crystal, space group, case, theory, remark, result, observed
Pd₄NiCuSn₂, "Pmmm, No. 47", "Pt_{Pd} defect (site 1 of 3), Pt doping level: 12.5%", LDA, -, density of states within about 0.4 eV of the Fermi level 0.399 states/eV per atom, -
MnAl₂Si, "P6₃/mmc, No. 194", "Sn_{Al} defect, 1 in every 16 substituted", HSE06, -, substitution energy 1.17 eV, -
Ta₃Al, "Cmcm, No. 63", "(001) facet, film 4.7 angstroms in thickness", PBEsol, -, computed band gap 0.00 eV, "bulk Ta3Al (phase not stated): band gap 0 eV (metallic, no gap)"
C14 TiCr2, P63/mmc, "(10-10) surface, 4.2 Å film", SevenNet-l3i5 (machine-learned potential), -, surface energy 1.93 J/m², -
V₃S₅, "P1, No. 1", "neutral v_{S} defect (site 2 of 10), 32-atom supercell", r2SCAN, "doubtful: the average over energy may be far from the value at the Fermi level itself, and can even change the other way", density of states within about 0.4 eV of the Fermi level 0.367 states/eV per atom; spin polarisation near the Fermi level 43.59 %, -
SrRh2Zn, R-3m, "(11-20) surface, 10.9 Å film", HSE06, -, computed band gap 0.00 eV, -
Y₅Ru₂Ga, "Fmmm, No. 69", "Zn_{Ga} defect, 1 in every 4 substituted", HSE06, -, substitution energy 0.66 eV, -
CoGe, Pnma, "(001) surface, 12.1 Å film", r2SCAN, -, work function 4.62 eV, -